Calculated properties

Calculations on a short-circuited Pt(001)/PbTiO3(001)/Pt(001) capacitor with a tetragonal P4mm film (17 cation planes thick, ending in PbO, fcc Pt strained to fit the film, abrupt single-domain model, with Ca in place of all the outermost cations at its top interface, polarized toward the top interface, planes counted from the interface that the polarization points away from) with r2SCAN+rVV10 (remark: not checked against measurements) yield a mean QTAIM charge of the cations in cation plane 7 of 1.44 e, a mean QTAIM charge of the cations in cation plane 8 of 2.31 e, a mean QTAIM charge of the cations in cation plane 9 of 1.44 e, a mean QTAIM charge of the cations in cation plane 10 of 2.31 e, a mean QTAIM charge of the cations in cation plane 11 of 1.44 e and a mean QTAIM charge of the cations in cation plane 12 of 2.31 e.
Calculations on a shorted capacitor of polar (Pca21) Hf0.5Zr0.5O2 (001) between W(110) electrodes (8 cation planes thick, ordered alloy, bcc W strained to fit the film, abrupt single-domain model, polarization counted from cubic fluorite, with 1/2 F added for each outermost cation at its top interface, polarized away from the top interface, planes counted from the interface that the polarization points away from) with r2SCAN+rVV10 (remark: not checked against measurements) yield a mean QTAIM charge of the cations in cation plane 7 of 2.66 e and a mean QTAIM charge of the cations in cation plane 8 of 2.28 e.
With r2SCAN+rVV10, we obtain for a wurtzite Al0.67Sc0.33N(0001) capacitor with short-circuited Pt(111) electrodes (8 cation planes thick, ordered alloy with zigzag chains of the rarer cation, at +2% biaxial strain, fcc Pt strained to fit the film, abrupt single-domain model, planes counted from the interface that the polarization points away from) (remark: not checked against measurements) a mean QTAIM charge of the cations in cation plane 7 of 2.23 e and a mean QTAIM charge of the cations in cation plane 8 of 2.19 e.
With r2SCAN+rVV10, we obtain for a short-circuited SrVO3/PbTiO3/SrVO3 (001) capacitor with a tetragonal P4mm film and SrO-terminated electrodes (17 cation planes thick, ending in TiO2, cubic perovskite SrVO3 strained to fit the film, abrupt single-domain model, planes counted from the interface that the polarization points away from) (remark: not checked against measurements) a mean QTAIM charge of the cations in cation plane 7 of 2.31 e, a mean QTAIM charge of the cations in cation plane 8 of 1.43 e, a mean QTAIM charge of the cations in cation plane 9 of 2.31 e, a mean QTAIM charge of the cations in cation plane 10 of 1.43 e, a mean QTAIM charge of the cations in cation plane 11 of 2.31 e and a mean QTAIM charge of the cations in cation plane 12 of 1.43 e.
Calculations on a short-circuited Pd(001)/PbTiO3(001)/Pd(001) capacitor with a tetragonal P4mm film (16 cation planes thick, ending in TiO2 below and PbO above, fcc Pd strained to fit the film, abrupt single-domain model, polarized away from the top interface, planes counted from the interface that the polarization points away from) with r2SCAN+rVV10 (remark: not checked against measurements) yield a mean QTAIM charge of the cations in cation plane 7 of 1.44 e, a mean QTAIM charge of the cations in cation plane 8 of 2.32 e, a mean QTAIM charge of the cations in cation plane 9 of 1.44 e, a mean QTAIM charge of the cations in cation plane 10 of 2.32 e, a mean QTAIM charge of the cations in cation plane 11 of 1.44 e and a mean QTAIM charge of the cations in cation plane 12 of 2.32 e.
Calculations on a shorted capacitor of polar (Pca21) Hf0.5Zr0.5O2 (001) between Mo(110) electrodes (8 cation planes thick, ordered alloy, bcc Mo strained to fit the film, single domain, polarization counted from cubic fluorite, with Si in place of all the outermost cations at its top interface, polarized toward the top interface, planes counted from the interface that the polarization points away from) with r2SCAN+rVV10 (remark: not checked against measurements; an interface reacted) yield a mean QTAIM charge of the cations in cation plane 7 of 2.67 e and a mean QTAIM charge of the cations in cation plane 8 of 2.07 e.
Calculations on a short-circuited capacitor of tetragonal P4mm BaTiO3(001) with Ni-terminated NiAl(001) electrodes (monodomain ferroelectric of 17 cation planes with TiO2 terminations, CsCl-type NiAl epitaxially strained to it, atomically sharp interfaces, planes counted from the interface with negative bound polarization charge) with r2SCAN+rVV10 (remark: not checked against measurements) yield a mean QTAIM charge of the cations in cation plane 7 of 2.29 e, a mean QTAIM charge of the cations in cation plane 8 of 1.56 e, a mean QTAIM charge of the cations in cation plane 9 of 2.29 e, a mean QTAIM charge of the cations in cation plane 10 of 1.56 e, a mean QTAIM charge of the cations in cation plane 11 of 2.29 e and a mean QTAIM charge of the cations in cation plane 12 of 1.56 e.
Calculations on a wurtzite GaN(0001) capacitor with Ti(0001) electrodes under short-circuit boundary conditions (8 cation planes thick, hcp Ti strained to fit the film, single domain, planes counted from the interface that the polarization points away from) with r2SCAN+rVV10 (remark: not checked against measurements; an electrode reconstructed; an interface reacted) yield a mean QTAIM charge of the cations in cation plane 7 of 1.40 e and a mean QTAIM charge of the cations in cation plane 8 of -0.19 e.